DFT results

electron ionization of gaseous SO with loss of a neutral oxygen atom to leave S⁺ + 2e⁻ | ωB97M-V//ωB97X-D3(BJ) (remark: not checked against measurements) | thermochemical reaction threshold ΔE(0 K) 15.79 eV
gas-phase dissociative ionization e⁻ + Cu(acac)(C2H4) → Cu(C2H4)⁺ + acac + 2 e⁻, acac: acetylacetonato | r2SCAN-D4//ωB97X-D3(BJ) (remark: not checked against measurements) | thermochemical reaction threshold ΔE(0 K) 11.11 eV
F-loss channel forming RuO$_{3}$⁻ in DEA to gaseous RuO$_{3}$F | PBE0-D3(BJ)//ωB97X-D3(BJ) (remark: not checked against measurements) | thermochemical reaction threshold ΔE(0 K) -0.05 eV
gas-phase dissociative electron attachment e⁻ + SiH2(iBu) → SiH2⁻ + iBu | B2GP-PLYP-D3(BJ)//ωB97X-D3(BJ) (remark: not checked against measurements) | thermochemical reaction threshold ΔE(0 K) 1.64 eV
gas-phase dissociative ionization e⁻ + GaMe2(OPh) → GaMe(OPh) + CH3⁺ + 2 e⁻ | r2SCAN-D4//ωB97X-D3(BJ) (remark: not checked against measurements) | thermochemical reaction threshold ΔE(0 K) 13.11 eV
reaction COBr$_{2}$(g) + e⁻ → CBr$_{2}$⁺(g) + O⁻(g) + e⁻ | CCSD(T)//ωB97X-D3(BJ) (remark: not checked against measurements) | thermochemical reaction threshold ΔE(0 K) 14.62 eV
NH$_{2}$⁻ + CoF fragmentation channel in DEA to gaseous CoF(NH$_{2}$) | ωB97M-V//ωB97X-D3(BJ) (remark: not checked against measurements; a ground state's spin is unsure; spin-contaminated) | thermochemical reaction threshold ΔE(0 K) 2.77 eV
gas-phase electron-impact dissociative ionization NClBr + e⁻ → Cl⁺ + NBr + 2e⁻ | r2SCAN-D4//ωB97X-D3(BJ) (remark: not checked against measurements) | thermochemical reaction threshold ΔE(0 K) 15.14 eV